According to r2SCAN meta-GGA, Sr4Zn3HgAs4 (P1) has a CBM effective mass of 0.38 m0.
At the HSE06 hybrid DFT level, CsRb₂NaF₄ (Imm2) shows a CBM effective mass of 0.52 m0.
At the r2SCAN meta-GGA level, CsInO₂ (R3m) shows a CBM effective mass of 0.32 m0.
According to TASK, RbAgSe (P4/nmm) has a CBM effective mass of 0.30 m0.